1. second activated complex formed when an aqueous HF2⁻ ion cleaves the tungsten–oxygen bond of the WO3 model compound WO2(OH)-OWO2OH, 6 further explicit waters, etchant at 1 mol/L, a path on which the metal first binds the new group; at this point: W-F forms and H transfer: B3LYP-D4/C-PCM length of the W–O bond to the leaving group 1.896 Å, imag. freq. (abs. value) 86 cm-1, r(W–F, forming) 2.971 Å, angle between the forming bond and the leaving-group bond 72 degrees
2. p(2×2) asymmetric-dimer model of clean Si(100), one impact of a neutral 25 eV N atom, incident along the normal, on a line that passes 1.79 Å from Si at the top and 0.84 Å from Si 1.4 Å below the top, slab at 0 K: RPBE on r2SCAN geometries (remark: not checked against measurements; not converged with the k-mesh; one trajectory, not a mean) permanent energy change from the N impact (relaxed slab with the N and any ejected species at rest, vs. untouched slab and free projectile) 1.21 eV
3. amorphous InGaZnO4 generated with a cooling rate of 3 K/ps, O atom (neighbours Ga at 1.91 Å (which has 5 O), In at 2.07 Å (5 O), In at 2.12 Å (5 O); 2.42 Å from the defect) at an O vacancy (charge +2; the missing O was bonded to 3 In and 1 Zn; nearest metals In at 2.2 Å, In at 2.3 Å, In at 2.6 Å, Zn at 2.7 Å and Ga at 3.1 Å), 1 eV broadening, energy scale calibrated to ZnO's measured peak: r2SCAN with a full core hole (remark: not checked against measurements; a learned potential made the glass) σ_peak (O K-edge absorption, 1st of 5 peaks) 0.82 Mb, O K-edge XANES peak height (absolute cross section, 2nd of 5 peaks) 0.78 Mb, O K-edge XAS peak height (absolute cross section, 3rd of 5 peaks) 0.79 Mb, σ_abs at the 4th of 5 O K-edge maxima 0.80 Mb, σ_abs at the 5th of 5 O K-edge maxima 0.39 Mb
4. wurtzite zinc monoxide in No. 186, Os_Zn defect, net spin 1 μB at charge +3 and 0 μB at charge +2: r2SCAN meta-GGA mass-weighted atomic displacement between the relaxed +3 and +2 charge states 2.26 amu^½ Å, maximum atomic displacement between charge states +3 and +2 0.13 Å
5. gas-phase dissociative ionization e⁻ + V(tBu)Cl3 → V(tBu)Cl2 + Cl⁺ + 2 e⁻: PBE0-D3(BJ)//ωB97X-D3(BJ) (remark: not checked against measurements) thermochemical threshold at 0 K 16.40 eV
6. intact Si–Si bond near the interface between SiO2 and relaxed Si0.5Ge0.5(001), 0.7 Å into the Si0.5Ge0.5 from interface 2: HISS (remark: one site in one model; shallow levels aren't counted) thermodynamically stable charge state for all Fermi levels in the Si0.5Ge0.5 gap 0.00 e
7. amorphous Ga-Zn oxide (Ga:Zn = 5:1), O atom (bonded to 3 Ga; to 4 Ga without the defect; 2.82 Å from the defect) at an O vacancy holding one H (charge -1; as H on metal; the missing O was bonded to 3 Ga and 1 Zn; nearest metals Ga at 1.6 Å, Ga at 1.7 Å, Ga at 2.3 Å, Zn at 2.6 Å and Ga at 3.4 Å): HSE06 on r2SCAN geometries (remark: such values missed their lab check; a learned potential made the glass; metals trap two of the electrons) ¹⁷O NMR quadrupolar coupling parameter C_Q -3.68 MHz
8. hydroxylated monoclinic HfO2(-111), with 2.3 terminal OH, 2.3 bridging OH and 2.3 H2O per nm², C atom (in C4F5; bonded to 2 F and C) of reacted hexafluorobutadiene (split into F (on Hf) and C4F5 (on O)), coverage 0.76 per nm²: HSE06 ΔSCF on r2SCAN+rVV10 geometries (remark: its lab check passed, but had no case like this; other products may be lower; less sure, as electrons probably drifted into a level that the hole pulls down) binding energy Eb of the carbon 1s level with respect to the vacuum level of the surface without adsorbates (calibrated to one measured line) 294.20 eV
9. elemental ruthenium in No. 194, ordered alloy with Ni substituting for 1 of 16 Ru atoms, neutral Ru15Ni cell of symmetry P-6m2, in tension along [0001], other stresses relaxed: r2SCAN meta-GGA (remark: run without spin, though a magnetic state lies lower at the highest stress) volume strain εV in tension at ε = 10.8% 6.4 %, volume strain εV in tension at ε = 12.5% 7.3 %, volume strain εV in tension at ε = 15% 8.6 %
10. cubic BN (F-43m) with O on 1.56% of the N sites (1.3×10²¹ cm⁻³), periodic array of neutral dopants, at the undoped r2SCAN lattice, no spin-orbit coupling: r2SCAN meta-GGA (remark: not checked against measurements) VBM shift upon doping, with host-core alignment -0.053 eV, retained spectral weight at the valence band maximum (VBM) 98 %, VBM weight on O 0.6 %, host-core-aligned shift of the conduction band minimum (CBM) with doping -0.097 eV, CBM spectral weight 97 %, percentage contribution of oxygen to the conduction band minimum (CBM) 2.0 %
11. amorphous In-Ga-Zn oxide (In:Ga:Zn = 2:1:3), O atom (bonded to 1 In and 2 Zn at 1.89 to 2.14 Å), defect-free, quenched sample 4: HSE06 on r2SCAN geometries (remark: such values missed their lab check; a learned potential made the glass) ¹⁷O NMR quadrupolar coupling parameter C_Q 3.58 MHz
12. CH2CCHCHCHCCH* → CHCCHCHCHCCH* + H* on Rh(100): RPBE//rev-vdW-DF2 activation energy from the adsorbed reactant 0.27 eV, ETS − E(gas-phase reactant) -4.03 eV
13. Ge-doped Cu(111)/bilayer graphene coincidence interface, one solute atom per 0.66 nm², matched at 12:13 surface cells, rotated by 16.1°, graphene strained by -1.5% and -1.5%: RPBE+D4 (remark: the same calculation in r2SCAN missed its lab check; an idealized interface, with no sites tried inside the graphene; its dispersion energy is unsure; its electronic state is unsure) change in Griffith work of interfacial separation per solute atom (Rice-Wang, negative if embrittling), solute on the copper fracture surface -0.11 eV
14. the Σ9 (114)[1-10] symmetric tilt grain boundary in fcc Cu, pulled along its normal at 0 K with the lateral lattice held, 54-site bicrystal 2.5 Å across at its narrowest with boundaries 12 Å apart: RPBE (remark: not checked against measurements; a lower structure of the boundary may exist; the cell's two boundaries interact; the boundary gave way in part first, so it may depend much on the loading steps) (σ_max − σ_max,bulk)/σ_max,bulk, bulk pulled the same way in its primitive cell -23.8 %
15. heavily doped AlP (F-43m) with 3.12% substitution of Al by Cd ([Cd] = 7.6×10²⁰ cm⁻³), periodic array of neutral dopants, at the undoped r2SCAN lattice, no spin-orbit coupling: HSE06 on r2SCAN geometries (remark: not checked against measurements; one dopant per cell can't show mixed charge states) number of mobile holes per impurity atom 1
16. zinc-blende ZnS in F-43m, N migration by the vacancy mechanism, path: the lowest for long-range travel, on S's site, paired with a vacancy of S, charge +1: r2SCAN meta-GGA (remark: not checked against measurements) migration energy 2.80 eV, ΔVm (> 0 if the migration barrier rises under compression) 4.2 Å³, minimum ∂Em/∂ε_biax over orientations, (001) plane, tensile strain positive -177 meV/%, rate of change of the diffusion barrier with equibiaxial tensile strain in the (001) plane, highest value over orientations 124 meV/%, lowest (signed) strain coefficient of the migration energy among orientations, under uniaxial tension along [110] -91 meV/%, maximum strain derivative of the migration barrier over orientations, uniaxial stress along [110] (tensile strain positive) 89 meV/%
17. amorphous In-Ga-Zn oxide (In:Ga:Zn = 2:3:1), Ga atom (bonded to 4 O; 3.43 Å from the defect) at an O vacancy with one H 2.0 Å away (charge -1; as H on metal; the missing O was bonded to 1 In and 2 Ga; the metals nearest to the vacant site are In at 1.5 Å, Ga at 2.0 Å, Ga at 2.6 Å, Zn at 3.3 Å and Ga at 3.4 Å): r2SCAN meta-GGA (remark: not checked against measurements; a learned potential made the glass; it may ionize in a larger cell; metals trap two of the electrons, and in HSE06 such forms are almost never as stable as charge +1; without the cell's charged background, about 0.2 eV higher per unit of positive charge; with the core hole its sign may differ) ΔEB(Ga 1s, initial state) with respect to the pristine-film Ga average -0.27 eV, ΔEB(Ga 1s, initial state) with respect to the same site in the defect-free cell -0.04 eV
18. reaction S(O)2(OH)(OOH) + SiH(SiH3)2(OSiH3) → H2SO4 + SiH(SiH3)(OSiH3)2 in aqueous solution, undissociated molecules at 1 mol/L in pure water, no explicit solvent: DLPNO-CCSD(T)/CBS//B3LYP-D4 plus ωB97M-V/SMD solvation (remark: checked against only a few measurements) reaction Gibbs energy ΔrG at 25 °C -557.0 kJ/mol
19. bare CoSi2(111), ending in a Si-Co-Si trilayer, ordered monolayer of the carboxylic acid C5H10O2 (R-COOH → RCOO* + ½ H2, R = butyl), 3.28 molecules per nm², 2 per cell: optB88-vdW on rev-vdW-DF2 geometries (remark: not checked against measurements) grafting energy per molecule from the vapour onto the ungrafted surface (favourable when negative) -1.46 eV
20. reaction AlCl3* → AlCl2* + Cl* on Al-terminated θ-CuAl2(001) precovered with 2.2 dmap per nm², 1.83 nm² cell, dmap: 1-dimethylamino-2-propoxide: harmonic transition-state theory on RPBE//rev-vdW-DF2 (remark: the surface itself rearranges; the layer rearranges into a higher form than its reference, and a lower one may exist; may be too fast, as any rise to the separated fragments isn't counted) log10(k1/s⁻¹), forward step, T = 200 °C 5.0, log10(k1/s⁻¹), forward step, T = 300 °C 6.3, log10(k1/s⁻¹), forward step, T = 400 °C 7.2
21. monoclinic ZrO2 in P21/c, F on O's site next to Mg on Zr's site, charge 0, spin 1/2, on the O site with 3 Zr at a mean 2.09 Å, about C1 symmetry, nucleus: O with 1 Mg at 2.18 Å and 2 Zr at 2.20 to 2.25 Å, with the most spin: HSE06 hybrid DFT (remark: this charge is never the stable one) isotropic ¹⁷O hyperfine constant A_iso -43.4 MHz, anisotropic part b of the ¹⁷O hyperfine interaction (A∥ = a_iso + 2b) -128 MHz, e²qQ/h for ¹⁷O -15.2 MHz, η 0.08, Voronoi atomic spin population ρ 0.878 electrons, s-orbital spin population in the atom's PAW sphere 0.012 electrons
22. alpha-aluminum(III) oxide, Re_Al defect, net spin 3 μB at charge +1 and 2 μB at charge 0: HISS (remark: from an extrapolated curve; such barriers missed their lab check, and real ones can be far lower) electron capture barrier Eb (classical, CCD, initial charge state q = +1) 2.09 eV
23. a regular Al-O bond near the interface of Al2O3 on Ge(001), 0.9 Å into the amorphous Al2O3 from interface 1, the upper (001) face of Ge against Al2O3, total charge 0, reaction: Al-O + H2O → Al-OH + H-O: RPBE (remark: one path at one site in one model; an end point may not be fully relaxed; the path dips below its start; not checked against measurements) energy of the initial state with respect to the neutral site plus free H2O 0.34 eV
24. Ge4S3Se in No. 2, Cr_Ge defect, an ordered alloy, on the 2i site with 2 S + 1 Se neighbours at a mean 2.48 Å: HSE06 hybrid DFT nearest-neighbour distance dNN of Cr (neighbour: S), charge -2 2.46 Å, off-centre displacement of the Cr atom at charge -2 0.86 Å